First-principles data

| Formula | Symmetry | System | Method | Remark | E_surf [J/m²] |
|---|---|---|---|---|---|
| orthorhombic BiIn2Te (110) surface | Cmcm | film 9.1 angstroms in thickness | LDA | doubtful: it includes the strain energy of another functional's geometry | 0.37 |
| monoclinic Mg2Ba3As4 (010) surface | C2/m | film 9.1 angstroms in thickness | SevenNet-l3i5 (machine-learned potential) | - | 0.55 |